formula; space group; system; method; remark; ⁷³Ge A-tensor principal component with the smallest absolute value [MHz]; principal HFCC A(⁷³Ge), intermediate in magnitude [MHz]; largest-magnitude principal value of the ⁷³Ge hyperfine tensor [MHz]
alpha-quartz GeO2; P3121, no. 152; complex of an Al atom occupying a Ge lattice site and H at an interstitial site, charge +1, spin 1/2, about C1 symmetry, nucleus: Ge with 4 O at 1.73 to 1.75 Å, 4.02 Å from the atom with the most spin; HSE06; "HSE06, which gave the structure, may spread the hole too far; the isotropic part lacks core polarization"; 3.52; 3.89; 4.02
α-Ge; -; complex of C on a lattice site and H at an interstitial site, at the measured lattice, charge 0, spin 1/2, about C3v symmetry, nucleus: Ge with 4 Ge at 2.44 to 2.45 Å, 7.74 Å from the atom with the most spin, mean of 3 alike; HSE06; the isotropic part lacks core polarization; -3.33; -3.46; -4.60